Simulation summary

r2SCAN+rVV10 predicts that V3Te2Se (space group Cmcm) has an atomic volume of 21.1 Å^3/atom.

r²SCAN gives the (01-12) Re2TaC2 surface (space group R-3m) a work function φ of 4.51 eV.

r²SCAN gives NbGe6 (space group P-1) a theoretical density of 6.17 g/cm³, a signed distance to the hull of all other phases (positive above) of 103 meV atom⁻¹, a cohesion energy of 4.28 eV/atom and a DOS at EF of 0.15 per eV per atom.

r²SCAN predicts that AgLiF4 (space group C2/c) has a ΔEf of -1.90 eV/atom.

r²SCAN gives GaPtTi (space group P63/mmc) an atomic volume of 15.3 Å^3/atom.

r2SCAN+rVV10 predicts that Ti2Se5 (space group P21/m) has a theoretical density of 5.28 g/cm³, a signed distance to the hull of all other phases (positive above) of 8 meV atom⁻¹, a cohesion energy of 4.44 eV/atom and a DOS at EF of 0.05 per eV per atom.

r²SCAN gives NaSbO3 (space group Cmcm) a magnetic moment per atom of 0.00 Bohr magnetons per atom.

r2SCAN+U gives TiFe2BaO6 (space group R-3m) a largest atomic magnetic moment of 3.77 μ_B, a saturation magnetization of 0.00 T and a ferromagnetic stabilization energy relative to the lowest competing magnetic order of -79 meV per magnetic atom.

r2SCAN+rVV10 gives CdZnTe2 (space group P-4m2) an atomic volume of 31.2 Å^3/atom.

r²SCAN gives VTiK5OF12 (space group Cm) an atomic volume of 16.8 Å^3/atom.

r2SCAN+rVV10 predicts that Bi3LaO6 (space group P21) has a magnetic moment per atom of 0.00 Bohr magnetons per atom.

r²SCAN gives Ir2OsHoB (space group P4/mmm) a ΔEf of -0.56 eV/atom.